crystal & case & method & remark & intrinsic coercive field from the maximum slope of the switching path, forward [MV/cm] & backward-switching intrinsic E$_c$, from the steepest gradient of the energy–polarization path [MV/cm] \\
\hline
Ti-alloyed polar Pca2₁ HfO$_2$ with Ti on 3.12% of cation sites & stress-free, one quasi-random Hf31TiO64 cell, uniform polarization reversal with the polar and spacer layers swapping roles & r2SCAN+rVV10 & this method missed its lab check; real films switch at far lower fields & 15.6 & 15.6 \\
Al$_{0.67}$Sc$_{0.33}$N (wurtzite), Ga content 8.33% of cation sites & (0001) film at -2% biaxial strain, one quasi-random Al28Sc16Ga4N48 cell, uniform polarization reversal through the layered hexagonal structure & r2SCAN+rVV10 & this method missed its lab check; real films switch at far lower fields & 31.4 & 31.5 \\
P6_3mc GaN & (0001) film at +3% biaxial strain, uniform polarization reversal through the layered hexagonal structure & DFT (r2SCAN) & the same calculation in r2SCAN+rVV10 missed its lab check; real films switch at far lower fields & 35.3 & 35.4 \\
polar Pca2₁ HfO$_2$ with cation-site fractions of 6.25% Lu and 6.25% Ta & stress-free, one quasi-random Hf28Lu2Ta2O64 cell, uniform polarization reversal with oxygen crossing the cation planes, through Pbcm & r2SCAN+rVV10 & this method missed its lab check; real films switch at far lower fields & 17.6 & 17.7 \\